r2SCAN predicts that Al substituting for Si at the coincidence interface of C54 TiSi2(001) with Si-terminated 3C-SiC(111) (most stable site, one solute atom per 0.59 nm², matched at 3:7 surface cells, rotated by 10.7°, SiC strained by 1.6% and 1%, with a the shortest axis and c the longest) (remark: an idealized interface, with no sites tried inside the SiC) has a nearest Si neighbor distance of the Al solute of 2.50 Å, a nearest Ti neighbor distance of the Al solute of 2.76 Å, a nearest C neighbor distance of the Al solute of 3.26 Å, a Bader partial charge of the Al impurity atom of 1.54 e, a Hirshfeld-partitioned magnetic moment of solute Al of 0.00 μ_B and an Al solute Voronoi volume of 15.7 Å^3.
r2SCAN gives Ti-site Al at the (131) twin boundary in the C54 phase of TiSi2 (most stable site, one solute atom per 0.73 nm², with a the shortest axis and c the longest) a nearest Si neighbor distance of the Al solute of 2.53 Å, a nearest Ti neighbor distance of the Al solute of 2.95 Å, a Bader partial charge of the Al impurity atom of 1.84 e and an Al solute Voronoi volume of 14.3 Å^3.